Computed values

At the DFT-r2SCAN level, Ti<sub>2</sub>Co<sub>2</sub>Ga (P4/mbm) shows a net magnetic moment of 0.00 μB/atom.